DFT results

InGaZnO4 in the amorphous state, O atom (bonded to 2 In and 2 Ga; to 1 In and 2 Ga without the defect; 3.28 Å from the defect) at interstitial H (charge +1; as a hydroxyl; nearest metals In at 2.6 Å, In at 2.7 Å, Ga at 3.0 Å, Ga at 3.0 Å and Zn at 3.4 Å) by LAK on r²SCAN geometries (remark: such values missed their lab check; a learned potential made the glass) → nuclear quadrupole coupling constant C_Q of ¹⁷O -2.85 MHz